Calculated properties

Q: What does GFN1-xTB (tight binding) give for ordered Sn0.25Si0.75 (R-3m, no. 166)?
A: The average volume per atom is 24.1 Å3/atom.

Q: What does HSE06 give for Ti2TaNbCu8 (C2/m, no. 12) (biaxially strained by -1% in the (010) plane)?
A: The average volume per atom is 13.2 Å3/atom.

Task: estimate the PBEsol result for zinc titanium nitride (I-42d, no. 122) (biaxially strained by +1.5% in the (001) plane).
Answer: average volume per atom 11.9 Å3/atom

Q: What does r2SCAN give for Ba3GeS4O (R3m, no. 160)?
A: The average volume per atom is 28.8 Å3/atom.

Q: What does AM05 give for Ag2ZnPbS4 (I-4, no. 82)?
A: The average volume per atom is 23.3 Å3/atom.

Task: estimate the optPBE-vdW result for MgCdZn2TeS3 (Cm, no. 8).
Answer: average volume per atom 24.8 Å3/atom

Task: estimate the optB86b-vdW result for Li3Te (Pm-3m, no. 221).
Answer: average volume per atom 18.3 Å3/atom

Task: estimate the PBEsol result for MgTiAu2 (P63/mmc).
Answer: average volume per atom 17.7 Å3/atom

Task: estimate the LDA result for ordered Ge0.25Si0.75 (Pmmn, no. 59) (biaxially strained by +3% in the (001) plane).
Answer: average volume per atom 21.0 Å3/atom

Task: estimate the HSE06 result for ordered TiS1.75Te0.25 (R3m, no. 160).
Answer: average volume per atom 20.6 Å3/atom

Q: What does PBEsol give for RbCdP (P4/nmm, no. 129)?
A: The average volume per atom is 26.7 Å3/atom.

Q: What does PET-OMat-S+D3(BJ) (machine-learned potential) give for Hg3SSe2 (Cmc21, no. 36)?
A: The average volume per atom is 28.3 Å3/atom.

Task: estimate the HSE06 result for TaZn (P4/mmm, no. 123).
Answer: average volume per atom 16.0 Å3/atom

Q: What does optB88-vdW give for Ti2TaAl3 (Cmmm, no. 65)?
A: The average volume per atom is 16.3 Å3/atom.

Task: estimate the r2SCAN result for Cu3Al (I4/mmm, no. 139).
Answer: average volume per atom 12.1 Å3/atom

Q: What does PBEsol give for YAuCu (I4mm, no. 107)?
A: The average volume per atom is 18.7 Å3/atom.

Task: estimate the PET-OMat-S (machine-learned potential) result for Ag2In2Se3S (Pm) (+1% uniaxial strain along [010]).
Answer: average volume per atom 28.4 Å3/atom

Task: estimate the r2SCAN result for ordered Ti0.5Zr0.5Zn (P4/mmm, no. 123).
Answer: average volume per atom 16.7 Å3/atom

Task: estimate the LDA result for GaAlBSb3 (Imm2, no. 44).
Answer: average volume per atom 24.3 Å3/atom

Q: What does SevenNet-l3i5 (machine-learned potential) give for Zn3Al (Pm-3m, no. 221)?
A: The average volume per atom is 15.5 Å3/atom.

Task: estimate the LDA result for VGa (Cmcm, no. 63).
Answer: average volume per atom 13.4 Å3/atom

Task: estimate the r2SCAN+rVV10 result for Ca2LaBiO6 (R-3).
Answer: average volume per atom 15.3 Å3/atom

Task: estimate the r2SCAN result for In4GaAsSb4 (R3m, no. 160).
Answer: average volume per atom 32.6 Å3/atom

Q: What does PBEsol give for AgSnBr3 (P1)?
A: The average volume per atom is 33.9 Å3/atom.